{"formula": "YbPb3", "case": "(111)-oriented film, ca. 8 Å thick, outermost lead exchanged for tin", "xc": "LDA", "electronic density of states near the Fermi level (within about 0.2 eV) [states/eV per atom]": 0.574}
{"formula": "HfNb2VC4", "sg": "I4/mmm", "xc": "HSE06", "electronic density of states near the Fermi level (within about 0.2 eV) [states/eV per atom]": 0.305}
{"formula": "SrPdCuAsSb", "sg": "P4/nmm", "xc": "PBEsol", "electronic density of states near the Fermi level (within about 0.2 eV) [states/eV per atom]": 0.393}
{"formula": "Ag4ZnIn2", "sg": "C2/m, No. 12", "xc": "BEEF-vdW", "electronic density of states near the Fermi level (within about 0.2 eV) [states/eV per atom]": 0.329}
{"formula": "LaCu2GaGe (100)", "sg": "P4/nmm, No. 129", "case": "4.2 Å thin film", "xc": "PBEsol", "electronic density of states near the Fermi level (within about 0.2 eV) [states/eV per atom]": 0.944}
{"formula": "Ti2VSi6", "sg": "C222, No. 21", "xc": "TASK", "electronic density of states near the Fermi level (within about 0.2 eV) [states/eV per atom]": 0.299}
{"formula": "MgNbZn2", "sg": "P4/mmm", "xc": "mBEEF", "electronic density of states near the Fermi level (within about 0.2 eV) [states/eV per atom]": 0.300, "average Fermi velocity [10⁵ m/s]": 5.743}
{"formula": "LaYAsSb (11-20)", "sg": "R3m, No. 160", "case": "10.8 Å thin film", "xc": "r2SCAN", "electronic density of states near the Fermi level (within about 0.2 eV) [states/eV per atom]": 0.253}
{"formula": "Fe2PdNi (100)", "sg": "I4/mmm, No. 139", "case": "7.2 Å thin film", "xc": "rMS-RPBEl", "electronic density of states near the Fermi level (within about 0.2 eV) [states/eV per atom]": 0.827, "spin polarisation in the vicinity of the Fermi level [%]": -66.39, "largest local spin magnetic moment μ_spin [μB]": 3.138}
{"formula": "Sc2SnN", "case": "(11-20)-oriented film, roughly 10 angstroms thick, using the ordered phase's crystallographic axes, outermost scandium atoms replaced by yttrium", "xc": "HSE06", "electronic density of states near the Fermi level (within about 0.2 eV) [states/eV per atom]": 0.380}
{"formula": "CaCuPtGe2", "sg": "I-4m2", "case": "(100) surface, 8.4 Å film", "xc": "HSE06", "electronic density of states near the Fermi level (within about 0.2 eV) [states/eV per atom]": 0.351}
{"formula": "In3Te", "sg": "R-3m, No. 166", "xc": "HSE03+SOC", "electronic density of states near the Fermi level (within about 0.2 eV) [states/eV per atom]": 0.368, "average Fermi velocity [10⁵ m/s]": 10.02}
{"formula": "HfMoAs", "sg": "P-62m", "case": "(10-10) surface, 6.1 Å film", "xc": "PBEsol", "electronic density of states near the Fermi level (within about 0.2 eV) [states/eV per atom]": 0.729}
{"formula": "TaW4Ir5 (110)", "sg": "P4/mmm, No. 123", "case": "5.9 Å thin film", "xc": "HSE06", "electronic density of states near the Fermi level (within about 0.2 eV) [states/eV per atom]": 0.683}
{"formula": "CaCu2Al", "sg": "P63/mmc", "case": "(10-10) surface, 10.9 Å film", "xc": "LDA", "remark": "doubtful", "electronic density of states near the Fermi level (within about 0.2 eV) [states/eV per atom]": 0.435}
{"formula": "Ni3In2 (10-11)", "sg": "P6_3/mmc, No. 194", "case": "8.5 Å thin film", "xc": "vdW-DF3-opt1", "electronic density of states near the Fermi level (within about 0.2 eV) [states/eV per atom]": 0.590}